DFT results

[r²SCAN+rVV10] unsupported 10-cation-layer (111) slab cleaved from ferroelectric o-Hf0.5Zr0.5O2 (Pca21), c as the polar axis, Hf layers alternating with Zr layers, 45 Å² surface cell with 4 H2O added to each side and 1 H⁺ removed from the positive side and placed on the negative side (remark: not checked against measurements): percentage change from bulk in the separation of cation layers 1 and 2 (labelled from the positively polarised face) = -0.5 %, percentage change from bulk in the separation of cation layers 2 and 3 (labelled from the positively polarised face) = -0.3 %, percentage change from bulk in the separation of cation layers 3 and 4 (labelled from the positively polarised face) = -0.1 %, percentage change from bulk in the separation of cation layers 4 and 5 (labelled from the positively polarised face) = 0.0 %, percentage change from bulk in the separation of cation layers 5 and 6 (labelled from the positively polarised face) = 0.0 %, percentage change from bulk in the separation of cation layers 6 and 7 (labelled from the positively polarised face) = 0.0 %